DFT results

cinnabar-type mercury selenide [P3_121], (10-10) surface, 9.8 Å slab by DFT (LDA) => VBM depth below vacuum 5.83 eV; vs lab value: HgSe (F-43m): ionisation energy = 5.8 eV (photoelectric threshold)
rutile-type rhodium dioxide by DFT (LDA) => DOS within ~0.2 eV of E_F 0.618 states/eV per atom
N4 Nb3 Ta1 [C2] by DFT-PBE => Nb–neighbour distance averaged over the 6 closest atoms 2.242 Å, Ta–neighbour distance averaged over the 6 closest atoms 2.232 Å
TaW [Pm-3m], (110) surface, 9.2 Å film by DFT-PBE => DOS within ~0.2 eV of E_F 0.849 states/eV per atom
Al2 Ga1 In1 P4 [Cm], (010) surface, 7.9 Å slab by DFT-PBE => EA 4.12 eV
Al2 Ga1 O6 Sc1 [R3], neutral aluminum self-interstitial, 40-atom simulation cell by RPBE (remark: doubtful) => total magnetic moment per cell 0.111 Bohr magnetons, largest atomic spin magnetic moment 0.017 Bohr magnetons
Ge4 Se3 Sn2 Te3 [Cm], (010) surface, 18.8 Å slab by DFT-PBE (remark: doubtful: it includes the strain energy of another functional's geometry) => surface energy γ 0.20 J m⁻²
In1 N4 Sc2 Y1 [P4/mmm], oxygen atom occupying a nitrogen lattice site (next to 2 In and 4 Sc), 1 out of 16 by SevenNet-l3i5 (machine-learned potential) => substitution energy -2.99 eV
CoNi2Si6 [I4/mmm], (100) surface, 5.7 Å film by DFT-PBEsol => WF 5.00 eV
Cd1 Cl3 I1 Rb2 [Immm] by DFT-PBEsol => heat of formation -1.51 eV per atom
Hf1 Si4 Ti1 [F222], neutral carbon interstitial defect, 36-atom simulation cell, with respect to the elemental phases by DFT-PBEsol => energy of formation 1.89 eV
CaCd3, (111) film, about 13 Å thick, with Bi for the outermost Ca by DFT-PBEsol => average distance from each atom to its closest neighbor 3.077 Å, out-of-plane distance between the outermost atoms 10.58 Å, nearest-neighbor distance between a substituted site and the rest of the film 3.071 Å